[Zr(H<sub>2</sub>PO<sub>2</sub>)(OH)<sub>3</sub>(H<sub>2</sub>O)<sub>2</sub>] dissolved in water, distorted octahedral, singlet, ligand bound by 1 O; ligand, in any protonation state: hypophosphite by B3LYP-D4/C-PCM with no outer waters → bond length from Zr to the ligand's O 2.144 Å, shortest bond length from Zr to hydroxide 1.998 Å, longest bond length from Zr to hydroxide 2.004 Å, shortest bond length from Zr to water 2.328 Å, longest bond length from Zr to water 2.366 Å
[Zr(O<sub>2</sub>)(OH)<sub>2</sub>(H<sub>2</sub>O)<sub>2</sub>] dissolved in water, roughly trigonal prismatic, singlet, ligand bound by 2 O; ligand, in any protonation state: peroxide by B3LYP-D4/C-PCM with no outer waters → bond length from Zr to the ligand's O 2.032 Å, bond length from Zr to hydroxide 2.012 Å, bond length from Zr to water 2.315 Å